First-principles data

Ta₃Nb₂Si₂C₃ (Imm2) by r2SCAN meta-GGA (remark: doubtful: it includes the strain energy of another functional's geometry) -> Ta₃Nb₂C₅–Ta₃Nb₂Si₅ mixing energy (Immm endmembers as reference) 296.7 meV/atom